Simulation summary

AlCl adlayer on Al-terminated RuAl(100) (cell cross-section 1.07 nm^2) was studied in rev-vdW-DF2, where its work function (9.3 per nm²) equals 5.06 eV.
Within r2SCAN+rVV10, pseudomorphic V on Co(0001) (1 monolayer) is found to have a work function of 5.69 eV, a shortest distance from the first layer to substrate Co of 2.60 Å, a Bader charge per atom of the first layer of 0.22 e, a magnitude of the top layer's Hirshfeld spin moment per atom of 0.34 μB and a top layer's d-band centre relative to the Fermi level of 0.64 eV.
pseudomorphic Mo on single-layer WSe2 (coverage of 1 monolayer) was studied in r2SCAN+rVV10, where its work function equals 4.35 eV, its shortest distance from the first layer to substrate Se equals 2.43 Å, its Bader charge per atom of the first layer equals 0.41 e, its magnitude of the top layer's Hirshfeld spin moment per atom equals 0.00 μB and its top layer's d-band centre relative to the Fermi level equals -0.34 eV.
Within rev-vdW-DF2, an adlayer of NH2 on Al/Sc-terminated Al3Sc(111) (1.16 nm² cell) is found to have a work function (11.2 per nm²) of 2.39 eV, a mean Bader charge per adsorbate (11.2 per nm²) of -0.83 e, a work function (12.1 per nm²) of 2.41 eV and a mean Bader charge per adsorbate (12.1 per nm²) of -0.82 e.
Within r2SCAN+rVV10, one Sr atom on free-standing graphene with a four-atom hole (one C and its three neighbours) (where it lands, in a periodic sheet of 68 atoms) is found to have a work function (on the atom's side) of 3.11 eV.
A free-standing (101) slab, 2.97 nm thick, of WSi2 [I4/mmm, tetragonal] (30-atomic-layer slab, Si-terminated on both sides, unrelaxed spacing of 0.99 Å to the subsurface W layer) was studied in RPBE on rescaled r2SCAN geometries (remark: this method missed its lab check on elements' work functions), where its work function equals 4.96 eV.
Within DFT (r2SCAN), a free-standing (110) slab, 1.17 nm thick, of Nb [Im-3m, cubic] (5-layer slab) (remark: this method missed its lab check on elements' work functions) is found to have a work function of 4.59 eV.
an adlayer of CO on Si-terminated C54-TiSi2(111) (1.36 nm² cell) was studied in rev-vdW-DF2, where its work function (0.7 per nm²) equals 4.83 eV, its mean Bader charge per adsorbate (0.7 per nm²) equals -0.44 e, its work function (2.2 per nm²) equals 5.05 eV, its mean Bader charge per adsorbate (2.2 per nm²) equals -0.43 e, its work function (4.4 per nm²) equals 5.29 eV and its mean Bader charge per adsorbate (4.4 per nm²) equals -0.41 e.
Within r2SCAN+rVV10, the Mo(110) surface carrying 10.7 adsorbed sulfur atoms per nm², with no termination before adsorption (0.84 nm^2 surface supercell) (remark: this method missed its lab check on level shifts) is found to have a work function of 5.25 eV and a change in work function from the unmodified surface of 0.59 eV.
An unsupported Ø 1.19 nm nanowire with [100] axial orientation, made of TiN [Fm-3m, cubic] (Ti25N25 per period, 50 atoms in total) was studied in RPBE on rescaled r2SCAN geometries (remark: this method missed its lab check on elements' work functions), where its work function equals 2.74 eV.
Ti5Si3(0001) slab with Si/Ti termination and a CH3CH(CH3)O adsorbate layer (cell cross-section 1.44 nm^2) was studied in rev-vdW-DF2, where its work function (2.1 per nm²) equals 2.92 eV.
Ir(111), with a quarter layer of O in fcc hollows (2×2), after adsorbing 11.8 Cl per nm² (1.02 nm^2 surface supercell) was studied in rev-vdW-DF2//r2SCAN+rVV10 (remark: a rebuilt layer, which a real surface needn't reach; r2SCAN+rVV10 missed its lab check on level shifts; r2SCAN+rVV10's magnetism here may be an artefact), where its work function equals 6.87 eV and its change in work function from the unmodified surface equals 1.02 eV.